First-principles data

ordered Sc₀.₇₅Al₀.₂₅N [R-3m], +0.75% biaxial strain in the (10-10) plane by PW91 -> theoretical band gap Eg 0.3 eV
KYTi₂O₆ [Amm2] by SevenNet-l3i5 (machine-learned potential) -> lowest optical phonon frequency at Γ (imaginary shown as negative) -89.14 1/cm
CsCl-type RbBr [Pm-3m] by PBE0 -> theoretical band gap Eg 5.7 eV [experimental value: RbBr (rocksalt, Fm-3m): band gap 7.4 eV]
Lu₂YN₃ [Immm] by optB88-vdW -> V/N 14 Å^3/atom